First-principles data

- scandium dioxide (ScO$_{2}$) (C2/m, monoclinic): DD-RSH-CAM theoretical electronic band gap 6.71 eV
- P4/mmm TiAl(001) on Fm-3m CaSe(100): r²SCAN+rVV10 shortest distance across the interface 2.71 Å, interface dipole 2.31 eV
- Pb(111) (Fm$\bar{3}$m)/SrH$_{2}$(001) (Pnma) interface, coincidence cell 4: r²SCAN+rVV10 (remark: this method failed a lab check: work of separation) work of separation per unit area 0.514 J m-2
- Pd(100) (Fm$\bar{3}$m)/MgSiAs$_{2}$(110) (I$\bar{4}$2d) interface: r²SCAN+rVV10 shortest distance across the interface 2.30 Å, interface dipole 0.771 eV
- I4/mcm BaTe2(112) on Fd-3m Ge(110): r²SCAN+rVV10 with HSE06 band edges valence band offset (BaTe$_{2}$ relative to Ge) -0.746 eV, conduction band offset (BaTe$_{2}$ relative to Ge) -0.337 eV
- AgScO$_{2}$(01$\bar{1}$2) (R$\bar{3}$m)/TaON(11$\bar{1}$) (P2$_{1}$/c) interface: r²SCAN+rVV10 work of separation per unit area 1.63 J m-2, shortest distance across the interface 2.11 Å, interface dipole -1.33 eV
- MoO$_{2}$(10$\bar{1}$) (P2$_{1}$/c)/Zr$_{9}$S$_{2}$(101) (I4$_{1}$/amd) interface: r²SCAN+rVV10 work of separation per unit area 3.62 J m-2, shortest distance across the interface 1.99 Å, contact potential difference Φ(MoO$_{2}$) − Φ(Zr$_{9}$S$_{2}$) 2.76 eV
- Ba$_{2}$ZrO$_{4}$(001) (I4/mmm)/SrTe(100) (Fm$\bar{3}$m) interface: r²SCAN+rVV10 work of separation per unit area 0.433 J m-2, shortest distance across the interface 2.56 Å, interface dipole -1.42 eV
- Pm-3m YPt3(100) on Cmcm Sr3Sn2O7(100): r²SCAN+rVV10 shortest distance across the interface 2.26 Å, interface dipole 2.62 eV
- Cmcm Y3Ge4(001) on Pmc21 InGaN2(100) [wurtzite (11-20)]: r²SCAN+rVV10 (remark: this method failed a lab check: work of separation) work of separation per unit area 2.16 J m-2
- Fm-3m CaF2(110) on P213 RuSi(110): r²SCAN+rVV10 with HSE06 band edges valence band offset (CaF$_{2}$ relative to RuSi) -5.35 eV, conduction band offset (CaF$_{2}$ relative to RuSi) 3.45 eV
- ZrSi$_{2}$(010) (Cmcm)/Si$_{2}$CN$_{4}$(100) (Aea2) interface: r²SCAN+rVV10 (remark: this method failed a lab check: work of separation) work of separation per unit area 2.05 J m-2
- Al$_{5}$C$_{3}$N(0001) (P6$_{3}$/mmc) on BiTaO$_{4}$(010) (Pnna): r²SCAN+rVV10 with HSE06 band edges valence band offset (Al$_{5}$C$_{3}$N relative to BiTaO$_{4}$) 1.91 eV, conduction band offset (Al$_{5}$C$_{3}$N relative to BiTaO$_{4}$) -0.00736 eV
- ZrY$_{5}$N$_{6}$ (C2/m, monoclinic): r2SCAN meta-GGA modulus of elasticity in tension 330 GPa
- I4/mcm Pt3Ge(101) on P21/c MoO2(10-1), fit 3: r²SCAN+rVV10 work of separation per unit area 1.67 J m-2, shortest distance across the interface 1.83 Å, contact potential difference Φ(Pt$_{3}$Ge) − Φ(MoO$_{2}$) 0.575 eV
- Cd(10$\bar{1}$0) (P6$_{3}$/mmc)/PdSe$_{2}$(001) (Pbca): r²SCAN+rVV10 with HSE06 band edges (remark: this method failed a lab check: a barrier's change between two metals on one substrate) hole barrier height 0.464 eV
- V$_{2}$B$_{3}$(010) (Cmcm)/TiO$_{2}$(100) (P4$_{2}$/mnm) interface: r²SCAN+rVV10 (remark: this method failed a lab check: work of separation) work of separation per unit area 2.44 J m-2
- SrZn$_{2}$P$_{2}$(0001) (P$\bar{3}$m1) on InP(111)B (F$\bar{4}$3m): r²SCAN+rVV10 with HSE06 band edges valence band offset (SrZn$_{2}$P$_{2}$ relative to InP) 0.342 eV, conduction band offset (SrZn$_{2}$P$_{2}$ relative to InP) 0.406 eV
- LaOCl(001) (P4/nmm) on SnO$_{2}$(110) (P4$_{2}$/mnm): r²SCAN+rVV10 with HSE06 band edges valence band offset (LaOCl relative to SnO$_{2}$) 0.314 eV, conduction band offset (LaOCl relative to SnO$_{2}$) 3.06 eV
- Im-3m Cr(100) on P21/c Ag2SiS3(001): r²SCAN+rVV10 shortest distance across the interface 2.33 Å, interface dipole -1.08 eV
- Zr$_{2}$Si(001) (I4/mcm)/MgO(100) (Fm$\bar{3}$m): r²SCAN+rVV10 with HSE06 band edges (remark: this method failed a lab check: a barrier's change between two metals on one substrate) electron barrier height 1.92 eV, hole barrier height 4.77 eV
- Nb$_{4}$AlC$_{3}$(0001) (P6$_{3}$/mmc)/GeTe(111) (Fm$\bar{3}$m) interface: r²SCAN+rVV10 shortest distance across the interface 2.68 Å, interface dipole 0.371 eV
- AlFeNb$_{6}$ (Pm$\bar{3}$, cubic): r²SCAN+rVV10 theoretical density 7.89 g/cm³, energy above the lowest-energy combination of other phases 29 meV/atom, atomisation energy per atom 6.27 eV/atom, electronic density of states at the Fermi level N(E$_{F}$) 0.75 per eV per atom
- vertical MgI$_{2}$/BiClTe heterostructure of monolayers: HSE06 with r²SCAN's spin-orbit shift theoretical bandgap of BiClTe 1.54 eV, theoretical bandgap of MgI$_{2}$ 4.25 eV
- Pnma Sr2Sn(100) on Pnna SnWO4(010): r²SCAN+rVV10 work of separation per unit area 1.98 J m-2, shortest distance across the interface 2.43 Å, interface dipole -1.59 eV
- RbDyO$_{2}$(10$\bar{1}$4) (R$\bar{3}$m) on CuInS$_{2}$(101) (I$\bar{4}$2d): r²SCAN+rVV10 with HSE06 band edges (remark: 4f levels left out) valence band offset (RbDyO$_{2}$ relative to CuInS$_{2}$) -0.263 eV, conduction band offset (RbDyO$_{2}$ relative to CuInS$_{2}$) 3.59 eV
- SrTa–a-HfO$_{2}$ interface: r2SCAN meta-GGA (remark: a learned potential made the glass; this method failed a lab check: effective work function on HfO₂) effective work function 3.23 eV
- P212121 BaGeO3(001) on Pbcn AlTaO4(001): r²SCAN+rVV10 with HSE06 band edges valence band offset (BaGeO$_{3}$ relative to AlTaO$_{4}$) -0.626 eV, conduction band offset (BaGeO$_{3}$ relative to AlTaO$_{4}$) -0.104 eV
- Ag$_{3}$AsS$_{3}$(11$\bar{2}$0) (R3c)/InSe(0001) (P6$_{3}$/mmc) interface: r²SCAN+rVV10 work of separation per unit area 0.266 J m-2, shortest distance across the interface 2.72 Å, interface dipole 0.642 eV
- BN on ZrSeS: r²SCAN+rVV10 with HSE06 band edges (remark: this method failed a lab check: barrier for holes) valence band offset (ZrSeS relative to BN) 0.444 eV
- P4/mbm Mo3B2(100) on Fd-3m Si(100): r²SCAN+rVV10 (remark: this method failed a lab check: work of separation) work of separation per unit area 4.07 J m-2
- P4/mmm TaRu(111) on Pcca BiGaO3(001): r²SCAN+rVV10 (remark: this method failed a lab check: work of separation) work of separation per unit area 2.24 J m-2